{"compound": "Hf1 O8 Ti1 Zr2", "space_group": "Amm2", "method": "PBE+U", "remark": "doubtful: it includes the strain energy of another functional's geometry", "mixing energy relative to HfZr3O8 and HfTi3O8 in the Amm2 structure [meV per atom]": 30.60}